DFT results

compound; symmetry; system; method; remark; result
AlB2-type HfB2; -; Cr dopant on a Hf site (Cr_Hf), 1-in-8 replacement; DFT (LDA); doubtful; "DOS within ~0.4 eV of E_F 0.212 states/eV per atom; total spin moment m_s of the cell 0.001 μB; largest atomic spin magnetic moment 0.000 μB"
VCr2Mn; F-43m, #216; -; DFT-PBEsol; -; atomic volume 11.3 Å³ per atom
TiSn2PtSe8; P1, #1; neutral Se self-interstitial (Se_i), calculated in a cell of 24 atoms; DFT-HSE06; -; DOS within ~0.4 eV of E_F 0.143 states/eV per atom
W2IrRh5; Amm2, #38; -; DFT-r2SCAN; -; atomic volume 14.1 Å³ per atom
Sr2Zn3O5; Immm, #71; neutral vacancy on the Zn sublattice (V_Zn) (4-fold site), 50-atom host supercell, chemical potentials taken from the elemental phases; r2SCAN+D3(BJ)-ATM; -; defect formation energy 3.40 eV
NbRhAs2; Pnma, #62; Co dopant on a Rh site (Co_Rh), 1-in-8 replacement; DFT-HSE06; -; substitution energy E_sub 1.44 eV
Hf3Ir2CuAl3; P-62m; -; PET-OMat-S (machine-learned potential); -; atomic volume 16.9 Å³ per atom
Ba3Ru2O8; R-3m, #166; -; DFT-PBEsol; -; net spin moment 0.15 μB per atom
SnNi2S3; P-3m1, #164; -; GAM; doubtful: it relaxed to a cell whose proportions differ from the given one's by over 8%; atomic volume 20.5 Å³ per atom
Y3MnAl3Ge2; P-62m, #189; neutral vacancy on the Y sublattice (V_Y), calculated in a cell of 27 atoms; DFT-r2SCAN; not the ground state; "average outward breathing displacement of the defect's nearest neighbours -0.039 angstrom; max. displacement of host atoms 0.084 angstrom"
KNaPdSe2; Cmc2_1, #36; Ag dopant on a Pd site (Ag_Pd), 1-in-6 replacement; PBE0; doubtful; calculated widest band gap in the vicinity of the Fermi level 1.469 eV
Al8Ge; I4/mmm; neutral Ge-on-Al antisite (next to 11 Al and 1 Ge), 27-atom cell; SCAN+rVV10; doubtful; DOS within ~0.4 eV of E_F 0.418 states/eV per atom
Hf3Ti4C7; R-3m, #166; -; DFT-r2SCAN; -; DOS within ~0.4 eV of E_F 0.143 states/eV per atom
ScRh4Ga3; R-3m; (10-10) surface, 3.7 Å film; HSEsol; -; calculated E_g 0.00 eV
Ti6Bi2P; -; (10-10) thin film, approximately 12 Å thick, indexed in the ordered unit cell, with Ta on the outermost Ti sites; DFT-r2SCAN; -; E_vac − E_F 4.07 eV
Rh2Pt7; P-31m, #162; -; v2-sregTM; -; DOS within ~0.2 eV of E_F 1.881 states/eV per atom
In3Al2P5; Cm, #8; Sn dopant on an Al site (Sn_Al) (site 1 of 2), 1-in-6 replacement; DFT-HSE06; -; calculated gap between the highest occupied and lowest unoccupied levels 0.000 eV
Ru2TaVO8; Imm2, #44; -; DFT (LDA); -; DOS within ~0.4 eV of E_F 0.415 states/eV per atom
Sn3Se4; -; sheet; DFT-PBEsol; -; E_vac − E_F 5.07 eV
Ta2V3Sn; P63/mmc; -; DFT-HSE06; -; DOS within ~0.4 eV of E_F 0.786 states/eV per atom
Ru4Al3B2; P4/mmm, #123; Ga dopant on an Al site (Ga_Al) (next to 2 Al, 4 B and 8 Ru), 1-in-12 replacement; DFT-r2SCAN; -; "a 8.487 angstrom; unit-cell parameter c 2.928 angstrom; ⟨d⟩ from the doped site to its 14 NNs 2.588 angstrom; volume change per atom 0.066 %"
Sr4CdInSi2; Pmm2, #25; -; DFT-r2SCAN; -; DOS within ~0.4 eV of E_F 0.543 states/eV per atom
Tl2O2ClBr; Pmm2, #25; two-dimensional crystal, 3-layer; MS1; doubtful; electron affinity χ 7.02 eV
W3MoSe4Te4; P-6m2, #187; neutral Se-on-Mo antisite (Se_Mo), calculated in a cell of 48 atoms; r2SCAN+rVV10; -; "average outward breathing displacement of the defect's nearest neighbours 0.113 angstrom; max. displacement of host atoms 0.162 angstrom"